Calculations on half-Heusler AsCdNa with r2SCAN yield a shear modulus μ of 27 GPa and an E of 67 GPa. With r2SCAN+D4, we obtain for the (011) surface of C12N2Br2F8 (P21/c) a surface energy γ of 0.14 J/m2. Calculations on Li2SiO3 (Cmc21) with the RPA on formation and cohesion (on r2SCAN's orbitals) yield a formation energy in the random phase approximation of -2.79 eV/atom and a cohesive energy in the random-phase approximation of 5.24 eV/atom. In experiments on it, the formation enthalpy is -1649.5 kJ/mol (single crystal, 298.15 K). With r2SCAN, we obtain for Ge4Lu6O17 (P2/c) a volumetric mass density of 7.31 g cm⁻³, an energy above the lowest-energy combination of other phases of 14 meV atom⁻¹ and a cohesive energy per atom of 6.34 eV/atom.